{"compound": "NiIr4", "space_group": "I4/m, tetragonal", "method": "r²SCAN", "density of states at the Fermi energy including spin-orbit interaction [per eV per atom]": 1.09, "spin-orbit-corrected cohesive energy E_coh [eV atom⁻¹]": 6.02}
{"compound": "Cs4IrH6", "space_group": "R-3c, rhombohedral", "method": "r2SCAN+rVV10", "Ir 5d partial density of states at the Fermi level per eV per Ir atom": 0.038, "H 1s partial density of states at the Fermi level per eV per H atom": 0.025}
{"compound": "ScHfFeIr", "space_group": "F-43m, cubic", "method": "r²SCAN", "imaginary part of the interband dielectric function at 3 eV": 17, "imaginary part of the interband dielectric function at 5 eV": 11}
{"compound": "Zr5Sn2C3", "space_group": "R-3m, rhombohedral", "method": "r²SCAN", "product of resistivity and electron mean free path along the least favourable axis [×10⁻¹⁶ Ω m²]": 40.9}
{"compound": "C28H30O2S2", "space_group": "P-1", "method": "HSE06", "calculated lowest direct bandgap [eV]": 1.51, "calculated band gap with SOC [eV]": 1.36}
{"compound": "SrZnGa2Sn", "space_group": "Imm2, orthorhombic", "system": "119Sn Mössbauer spectrum", "method": "r²SCAN", "chemical isomer shift of tin relative to SnO2 or CaSnO3 [mm/s]": 2.08, "Sn Mössbauer ΔE_Q [mm/s]": 1.11, "V_zz at the Sn nucleus [×10²¹ V/m²]": -13.1, "Sn-site field-gradient asymmetry parameter": 0.36}
{"compound": "CaMgSn5", "space_group": "Cmmm, orthorhombic", "method": "r²SCAN", "V_zz at the Ca nucleus [×10²¹ V/m²]": 1.63, "Ca-site field-gradient asymmetry parameter": 0.26, "magnitude of C_Q(Ca) [MHz]": 1.61, "highest Ca NQR frequency [MHz]": 0.343, "V_zz at the Mg nucleus [×10²¹ V/m²]": -0.71, "Mg-site field-gradient asymmetry parameter": 0.55}
{"compound": "InTi4N3", "space_group": "P6_3/mmc, hexagonal", "method": "r²SCAN", "nitrogen 2p occupation number per atom": 4.2, "centre of gravity of the occupied N 2p states with respect to the Fermi energy [eV]": -5.55}
{"compound": "SrLaCuSi3", "space_group": "Fmmm, orthorhombic", "method": "r²SCAN", "plasma frequency ω_p [eV]": 2.95, "√⟨v_F²⟩ [×10⁵ m/s]": 4.00, "ρ_0 × λ [×10⁻¹⁶ Ω m²]": 24.4, "lowest plasma frequency ω_p [eV]": 2.11, "maximum plasma frequency [eV]": 3.41, "best-axis ρλ [×10⁻¹⁶ Ω m²]": 18.1}
{"compound": "Sr3Co2AmO8", "space_group": "P1", "method": "HSE06", "remark": "In HSE06's run a moment on Co fell from 1.51 to 0.12 μB. In many like cases that we examined, a state that kept its moment lay lower in HSE06, so this gap may be a higher state's, and far off", "calculated band-gap energy [eV]": 1.77}
{"compound": "Ni4Pt", "space_group": "I4/m, tetragonal", "method": "r²SCAN", "enthalpy of formation [eV atom⁻¹]": -0.07}
{"compound": "Cs2AgVCl6", "space_group": "C2/m", "method": "r2SCAN+U+rVV10", "b-axis hole mass m_h,b [mₑ]": 7.0, "hole effective mass along the a axis [mₑ]": 14}